According to hybrid DFT (HSE06), a substitutional Mo impurity at the Sb site in BaSb2O6 (barium antimonate) (#162) has a (0/-) acceptor level above the valence band of 4.39 eV and a (0/-) acceptor level below the conduction band of 0.44 eV.

At the DFT (r2SCAN) level, the Pt-Sn compound PtSn (#62) shows an EFG V_zz (Pt) of 3.37 ×10²¹ V/m² and a η_Q(Pt) of 0.41.

At the DFT (r2SCAN) level, 193Ir Mössbauer spectroscopy of Mg-Ir-Ga compound MgIrGa (#24) shows a QS(Ir) of -4.63 mm/s, an EFG V_zz (Ir) of -30.0 ×10²¹ V/m² and a η_Q(Ir) of 0.07.

At the DFT (r2SCAN) level, the Sr-Ir-Zn compound SrIr4Zn8 (#139) shows an EFG V_zz (Ir) of -32.3 ×10²¹ V/m² and a η_Q(Ir) of 0.21.